First-principles data

At the rev-vdW-DF2 level, CHOH on (CH$_{3}$)$_{3}$CN-precovered Mo(110) (2.9 (CH$_{3}$)$_{3}$CN/nm²) (slab area 1.75 × 10⁻¹⁴ cm² per cell) (remark: this method missed its lab check on clean surfaces; an adsorbed state may be short-lived; the clean surface's cell may differ in width) shows a shift in adsorption energy vs. the clean surface (positive if weaker) of 0.21 eV.
According to HSE06, an oxygen vacancy neighboring calcium on the gallium site (V$_{O}$–Ca$_{Ga}$) in beta-gallium sesquioxide (O site with 3 Ga neighbours at a mean 1.91 Å and Ga site with 6 O neighbours at a mean 2.00 Å, magnetic moment 0 μ_B at q = +1 and 1 μ_B at q = 0) (remark: one charge is never the lowest (negative U); from an extrapolated curve; such values missed their lab check) has a relaxation energy in charge state 0, from the equilibrium geometry of charge state +1 of 2.28 eV.
At the r2SCAN+rVV10//rev-vdW-DF2 level, the sublimation Ag3(C5HF6N2)3(s) → Ag3(C5HF6N2)3(g) (C5HF6N2 has SMILES FC(F)(F)c1cc(C(F)(F)F)[n-]n1) (molecular solid with P$\bar{1}$ symmetry, 2-formula-unit primitive cell, idealized ordered version of a disordered crystal) (remark: the same calculation in rev-vdW-DF2 missed its lab check on differences between like compounds) shows an electronic energy change on sublimation (no vibrational terms) of 220.0 kJ/mol and an enthalpy change on sublimation at 298 K of 214.9 kJ/mol.
According to LDA, wurtzite-structure ZnO containing 4.17 at.% lithium and 4.17 at.% scandium relative to total cations (cell relaxed to zero stress, single Zn$_{44}$Li$_{2}$Sc$_{2}$O$_{48}$ SQS, all units switched together via the layered hexagonal phase) (remark: not checked against measurements) has a barrier height for polarization switching of 94.2 meV per formula unit, an energy difference between the reversed and initial states at fixed dopant positions of -0.2 meV per formula unit and a spontaneous polarisation along c, taken as half the switched charge of 86.8 μC/cm2.
According to r2SCAN+rVV10 on rescaled rev-vdW-DF2 geometries, out-diffusion of nitrogen at the (100) face of copper (least tightly bound of 3 adsorbed N per cell (5.1 per nm²), returning to its most stable surface site from its most stable site up to 2.15 Å below, with the others kept on the surface) (remark: not checked against measurements) has a ZPE-uncorrected overall barrier of 0.51 eV.
At the r2SCAN+rVV10 level, the etch step (*O)3SiF + H2O(g) → (*O)2SiF(OH) + *OH (H2O breaking the Si-O back bond) on a-SiO$_{2}$ with F at an areal density of 4.1 × 10¹⁴ cm⁻² (1.45 nm² slab cell, reaction at the Si with starting bonds of 1.56 Å to F and 1.61, 1.62 and 1.64 Å to O, of which the 1.62 Å one is cleaved) (remark: one patch of a glass that a learned potential made; one site of one small amorphous model; the surface is metastable, as it has a lower form) shows a ZPE correction to the activation energy from the adsorbed state of -0.03 eV, a ZPE correction to E$_{TS}$ (referenced to the separated reactants) of 0.04 eV, a ZPE(adsorbed reactant state) − ZPE(separated reactants) of 0.07 eV and a ZPE correction to ΔE$_{rxn}$ (product relative to separated reactants) of 0.09 eV.
At the LAK on r2SCAN geometries level, an O atom (bonded to 4 In; 3.11 Å from the defect) at two interstitial H from a split H2 (charge 0; as one H on metal and a hydroxyl; the metals nearest to either H are In at 1.7 Å, In at 2.7 Å, In at 2.8 Å, In at 2.9 Å and In at 3.2 Å) in am-In$_{2}$O$_{3}$ (remark: such values missed their lab check; a learned potential made the glass; includes a lasting rearrangement of the glass) shows a nuclear quadrupole coupling constant C_Q of ¹⁷O of 2.55 MHz.
At the PBEsol level, w-GaN:Nd with Nd at 25% of cation sites (cell relaxed to zero stress, single Ga$_{36}$Nd$_{12}$N$_{48}$ SQS, all units switched together via the layered hexagonal phase) (remark: the same calculation in r2SCAN+rVV10 missed its lab check; real films switch at far lower fields) shows an intrinsic E$_{c}$ from the steepest slope of the path (forward) of 27.8 MV/cm and an ideal coercive field from the steepest point of the switching energy profile, backward of 26.3 MV/cm.
At the PW6B95-D3(BJ)//ωB97X-D3(BJ) level, the reactant complex of the gas-phase protolysis Cu(hfac)(cod) + HCl → Cu(cod)Cl + Hhfac (singlet; Hhfac: hexafluoroacetylacetone (enol), cod: 1,5-cyclooctadiene, hfac: hexafluoroacetylacetonate) (remark: not checked against measurements) shows an enthalpy relative to the separated reactants at 298 K of -27.6 kJ/mol.
At the PBEsol level, the band of the symmetric Ge-H stretch of GeH3 bonded to Si (one mode per cell) at the reacting site after the step Ge2H6(g) → GeH3* + GeH3* (at the two atoms of one dimer (bare Si and bare Ge)) on H/Si(001)-(2×1) (fully covered apart from the reacting sites) (computational cell 2.4 nm² in area) (remark: not checked against measurements; the product may have lower forms) shows an IR band intensity per simulation cell (electric field along the surface normal) of 18 km/mol.
At the rev-vdW-DF2//r2SCAN+rVV10 level, the etch step (*NH)2(*O)SiF + HF(g) + HF(g) → (*NH)(*O)SiF2 + *NH2 + HF(g) (HF breaking the Si-N back bond, with a second HF as the proton's relay) on amorphous Si$_{2}$N$_{2}$O surface with 1.7 NH$_{2}$/nm², 3.4 OH/nm² and 3.4 NH/nm² (initial-state bond distances at the Si site: 1.59 Å to F, 1.64 Å to O, 1.69 and 1.71 Å to N, with the 1.71 Å bond breaking, surface cell of 1.18 nm²) (remark: not checked against measurements; a proton is already shared or passed in the adsorbed state; one patch of a glass that a learned potential made; one site of one small amorphous model; the surface is metastable, as it has a lower form) shows a co-adsorption energy of the two reactant molecules (negative if bound) of -1.64 eV.
According to r2SCAN on HSE06 geometries, O on N's site next to Si on B's site in h-BN in P63/mmc (at the measured lattice, charge +1, spin 1/2, about Cs symmetry, nucleus: N with 2 B at 1.43 to 1.44 Å and 1 Si at 1.68 Å, 1.68 Å from the atom with the most spin, mean of 2 alike) has a ¹⁴N NQCC of -1.30 MHz and an atomic spin population (Voronoi partitioning) of 0.064 electrons.
According to HSE06 on r2SCAN geometries, He interstitial at a threading edge dislocation in SiC (carborundum) in P6$_{3}$mc (4H, Burgers vector b = 1/3⟨11-20⟩, dislocation line ∥ [0001], (1$\bar{1}$00) glide plane, most stable core found, one defect every 10.1 Å along the dislocation) (remark: the same calculation in r2SCAN missed its lab check in Si; may not be converged with the cell's size; a better reconstructed core would probably bind less) has a defect–dislocation interaction energy, attraction counted as positive, Fermi energy 0.97 eV above the valence band edge of 1.51 eV and a defect–dislocation interaction energy, attraction counted as positive, Fermi energy 1.89 eV above the valence band edge of 1.55 eV.
According to r2SCAN, Pd-doped Rh Σ5 (210)[001] symmetric tilt grain boundary (fcc) (Rh substitutional site, 1.9 Å off the boundary plane, 1 solute/0.81 nm²) (remark: this method missed its lab check) has a dopant or impurity segregation energy, bulk Rh substitutional site as zero (negative if trapped) of -0.18 eV.
At the r2SCAN+rVV10//rev-vdW-DF2 level, the reaction Si3H8* → SiH3SiH2SiH2* + H* on Si-terminated IrSi(011) (axes b < a < c) precovered with 2.5 CH2CHCH2 per nm² (slab area 1.57 × 10⁻¹⁴ cm² per cell) (remark: the same calculation in rev-vdW-DF2 missed its lab check on clean surfaces' barriers; the layer rearranges into a higher form than its reference, and a lower one may exist; an adsorbate has partly split; an adsorbed state may be short-lived; the saddle has no imaginary mode on a rigid slab; the saddle is mainly another motion than the bond's breaking) shows an activation barrier for the back reaction starting from separately adsorbed products of 2.46 eV.
According to r2SCAN, Br-doped CdTe (F-43m, 4.5×10²⁰ cm⁻³, 3.12% of Te sites substituted) (regular array of uncharged dopant atoms, r2SCAN+rVV10-optimized cell of the undoped host, spin-orbit effects omitted) (remark: the same calculation in HSE06 missed its lab check; the sampled k-points may miss some valleys) has an optical effective mass of electrons m*$_{opt}$ of 0.374 m0 and a plasma energy E$_{p}$ without background dielectric screening of 1.29 eV.
At the PBEsol on HSE06 geometries level, nickel on the magnesium site (Ni$_{Mg}$) in MgO (magnesium monoxide) in Fm$\bar{3}$m (charge 0, spin 1, about Oh symmetry, nucleus: Mg with 6 O at 2.10 Å, 4.21 Å from the atom with the most spin, mean of 6 alike) shows a ²⁵Mg NQCC of 0.61 MHz and an atomic spin population (Voronoi partitioning) of 0.006 electrons.
According to HSE06 ΔSCF on r2SCAN geometries, interstitial hydrogen neighboring an aluminum vacancy (H$_{i}$–V$_{Al}$) in zinc-blende aluminium arsenide (charge -2, atom: As with 3 Al at 2.40 to 2.41 Å, 2.3 Å from the defect) (remark: such values missed their lab check; one k-point can split like atoms by about 0.3 eV) has an As 3d XPS chemical shift relative to the defect-free host of -1.46 eV.
At the r2SCAN level, interstitial bromine (Br$_{i}$) in Ni$_{3}$Si (trinickel silicide) in Pm$\bar{3}$m (most stable site, Br takes a site of Si and pushes that atom out, Br next to 10 Ni, one Si atom moved from its own site to a site of Ni, host Ni displaced off the lattice sites) shows a shortest Br-Ni interatomic distance of 2.21 angstrom, a Br–vacancy distance (vacancy on the nearest ideal Si site) of 0.40 angstrom and a d(Br–nearest vacant Ni site) of 2.7 angstrom.
According to ωB97M-V/SMD//B3LYP-D4, HF-assisted hydrolysis of the Si-Br bond of SiH$_{2}$(SiH$_{3}$)-Br (cluster model of halogen-etched Si) in water (microsolvated by 3 extra waters, 1 mol/L etchant, associative route) (remark: this method missed its lab check; the change with temperature is unreliable; another of the molecules may react from a side branch more easily; rough, as its top isn't a saddle) has a ΔG‡(80 °C, largest rise from reactants or any earlier minimum) of 41.3 kJ/mol and a per-bond log10 TST rate (rate in s⁻¹) for 1 M etchant at T = 80 °C of 6.8.
At the HSE06-D3(BJ)//r2SCAN+rVV10 level, the reaction NH2N(CH3)2(g) → NH2* + N(CH3)2* (dissociative adsorption; NH2 goes to the In rest atom and N(CH3)2 to the In adatom) at an adatom and the nearest rest atom (bare In and bare In) on clean (2×2)-reconstructed InN(0001) with indium adatoms (slab model with a 1.30 nm² lateral cell) (remark: r2SCAN+rVV10 missed its lab check on barriers; its electronic state is in doubt; the surface has already gained unpaired spins) shows an E$_{a}$ from the adsorbed state of 1.11 eV.
According to r2SCAN, an O vacancy with 2 N in place of 2 O beside it near the interface of orthorhombic HfO2(100) on amorphous SiO2 (located 0.3 Å inside the orthorhombic HfO$_{2}$ layer from interface 1) (remark: one site in one model; one charge is only metastable; the defect moves or rebonds away from this site; includes a wider rearrangement of the stack; the same calculation in HSE06 missed its lab check) has a position of the 0/-1 level above the valence-band top of orthorhombic HfO$_{2}$ of 4.92 eV.
At the r2SCAN level, a carbon interstitial neighboring a substitutional germanium dopant (C$_{i}$–Ge$_{C}$) in C (carbon) in Fd$\bar{3}$m (charge -1, Cs symmetry, local vibrational mode: the 5th highest of 5 found about its light atoms, mostly of atoms other than the defect's C) (remark: the defect has a further local mode, which wasn't calculated) shows a fraction of the mode's kinetic energy on one C atom 1.40 Å from the defect C atom of 0.25, a fraction of the mode's kinetic energy on one C atom 1.38 Å from the defect C atom of 0.14, a normalized kinetic energy distribution (KED) weight of the C atom contributing most to the mode out of 3 nearby of 0.14, a fraction of the mode's kinetic energy on one C atom 1.32 Å from the defect C atom of 0.10, a fraction of the mode's kinetic energy on a nearby C atom (2nd largest contribution among 3 such atoms) of 0.06 and a kinetic energy distribution (KED) fraction for the C atom in the defect of 0.04.
At the RPBE on r2SCAN geometries level, interstitial vanadium in ZrSi$_{2}$ (zirconium disilicide) in Cmcm (remark: not checked against measurements) shows a solution energy of V relative to bulk V of 0.86 eV.